We ran r²SCAN+rVV10 on orthorhombic SrYAgSe3 (Pnma) and found that its energy above hull is 9 meV/atom, its cohesive energy is 4.68 eV/atom and its density is 5.70 g/cm³.